crystal & symmetry & method & calculated minimum direct band gap [eV] \\
\hline
Zn$_{4}$Hg$_{2}$S$_{3}$Se$_{3}$ & P3m1 & DFT-PBEsol & 0.472 \\